First-principles data

CoPt6Ni5 (space group P4/mmm)
functional: DFT (PBEsol)
electronic density of states near the Fermi level (within about 0.4 eV): 1.420 states/eV per atom
spin polarization near E_F: -40.35 %
largest single-site spin moment (m_max): 1.974 μB

Cu4Pd8La (space group #12), substitutional cadmium impurity at the palladium site (CdPd) (12-fold site), sublattice concentration 1/16
functional: r2SCAN meta-GGA
electronic density of states near the Fermi level (within about 0.4 eV): 0.444 states/eV per atom

InNi4Y (space group #216)
functional: r2SCAN+SOC
electronic density of states near the Fermi level (within about 0.4 eV): 0.752 states/eV per atom

Ni2Co3CuS8 (space group #160)
functional: SG4
electronic density of states near the Fermi level (within about 0.4 eV): 0.479 states/eV per atom